Q: What does DD-RSH-CAM give for a neutral arsenic vacancy (VAs) (site 4 of 5) in monoclinic ordered In0.125Al0.875P0.125As0.875 (space group Cm) (periodic cell with 32 atoms) (remark: doubtful)?
A: The net spin moment of the cell is 0.500 μB and the largest spin moment on one atom is 0.043 μB.